Calculated properties

At the BEEF-vdW level, the Bi2Ca2Sr2S (100) surface (space group I4/mmm) (7.8 Å film) (remark: doubtful: it includes the strain energy of another functional's geometry) shows a specific surface energy of 0.67 J/m2.

According to DFT-PBEsol, Zn3Y (space group Pnma) has an electronic DOS in a window of about ±0.4 eV centered on the Fermi energy of 0.473 states/eV per atom.

According to DFT-HSE06, W_Al (4-fold site) in Al2Ca2O5 (space group Ima2) (1 in 8) has an a of 14.75 Å, a b lattice parameter of 5.314 Å, a c lattice constant of 5.290 Å, a doped-site bond distance d_avg, averaged over the 4 nearest neighbours of 1.923 Å and a change in cell volume per atom of 2.115 %.

At the DFT-HSE06 level, AgBaF6 (space group C2/m) shows an electronic DOS in a window of about ±0.2 eV centered on the Fermi energy of 0.263 states/eV per atom.

According to mBEEF, KLaS2 (space group R-3m) (remark: doubtful: it includes the strain energy of another functional's geometry) has a formation energy of -2.19 eV/atom.

At the HSEsol level, the HgS (100) surface (space group Pmn21) (9.6 Å film) shows an absorptance of the freestanding film at 589 nm of 2.812 % and an absorptance of the freestanding film at 193 nm of 15.40 %.

At the evGW@r2SCAN level, Ba_Sr in SrO2 (space group Cmcm) (25% Ba) shows a computed largest energy gap near the Fermi level of 6.029 eV and a computed E_LUMO − E_HOMO of 6.029 eV.

At the GAM level, Al substituting for Sn in MgSc2Sn (space group P4/mmm) (1 in 8) shows an electronic DOS in a window of about ±0.4 eV centered on the Fermi energy of 0.964 states/eV per atom.

According to DFT-HSE06, the CuPtMg4 (100) surface (space group I422) (12.8 Å film) (remark: doubtful) has an electronic DOS in a window of about ±0.2 eV centered on the Fermi energy of 0.273 states/eV per atom.

According to PET-OMat-S+D3(BJ) (machine-learned potential), v_Zr^{0} (next to 2 S and 4 Se) in ZrHfSSe3 (space group P2/m) (24-atom cell, from the pure elements) has an energy of formation of 7.16 eV.

According to DFT-PBEsol, the (110) surface of bcc Fe (space group Im-3m) (7.9 Å film) has an average distance from each atom to its closest neighbor of 2.397 Å, a slab thickness between the outermost nuclei of 5.884 Å and a minimum interatomic distance of 2.397 Å.

At the MACE-MPA-0 (machine-learned potential) level, N_C (site 2 of 8) in WSi7C8 (space group Pm) (1 in 16) shows a ΔE_sub of -0.96 eV.

According to AM05, Au3AgTi2 (space group Imma) (remark: doubtful: it includes the strain energy of another functional's geometry) has an excess enthalpy over a mechanical mixture of P4/nmm TiAg2 and P4/nmm TiAu2 of -52.48 meV/atom.

According to DFT-HSE06, Sr_Sn^{0} in Sn2Sr6O (space group P21/c) (36-atom cell, from the pure elements) (remark: doubtful: it includes the strain energy of another functional's geometry) has an energy of formation of 5.03 eV.

According to mBEEF, Sn_Si (site 2 of 2) in AuSiAs (space group P1) (1 in 12) (remark: doubtful: it includes the strain energy of another functional's geometry) has a ΔE_sub of 0.29 eV.

According to DFT-r2SCAN, Ru_Fe in Fe6CaGe6 (space group P6/mmm) (1 in 18) (remark: doubtful: the run may have ended in a false, metastable or unconverged electronic or spin state) has an electronic DOS in a window of about ±0.4 eV centered on the Fermi energy of 0.587 states/eV per atom, a degree of spin polarisation around E_F of -1.99 %, a total spin magnetic moment of the cell of 1.835 μ_B and a largest on-site spin moment of 2.428 μ_B.

At the HISS level, the (101) surface of SrGa6 (space group P4/nbm) (11.9 Å film) (remark: doubtful: it includes the strain energy of another functional's geometry) shows a specific surface energy of 0.79 J/m2.

According to r2SCAN+SOC, Rb2ReI6 (space group Fm-3m) (remark: not the ground state) has a hole effective mass (harmonic mean over directions) of 0.970 m_e, a largest on-site spin moment of 2.438 μ_B and a maximum absolute local orbital moment of 0.094 μ_B.

According to DFT-r2SCAN, the Sn3InSe4 (110) surface (space group P4/mmm) (8.9 Å film) has a specific surface energy of 0.26 J/m2.

At the DFT-r2SCAN level, D022 Al3Nb shows a mean atomic volume of 15.7 Å³/atom.

At the DFT-HSE06 level, the (010) surface of Cu2HgGeS3Se (space group Cm) (7.8 Å film) shows a specific surface energy of 0.38 J/m2.

According to DFT-PBEsol, v_Bi^{0} (6-fold site) in a sheet of Bi2Te3 (30-atom cell, Bi-rich) (remark: doubtful) has an energy of formation of 2.12 eV.

At the DFT-r2SCAN level, FeMn3B3C (space group Pm) shows a polycrystalline longitudinal elastic wave velocity v_l of 8.098 km/s, an isotropic aggregate V_S of 4.959 km/s and a Debye temperature from elastic constants of 803.3 K.

According to DFT-r2SCAN, Al_In (site 1 of 2) in InCsBr3 (space group R-3) (1 in 6) has an a of 8.134 Å, a c lattice constant of 19.58 Å, a doped-site bond distance d_avg, averaged over the 6 nearest neighbours of 2.526 Å and a change in cell volume per atom of -2.121 %.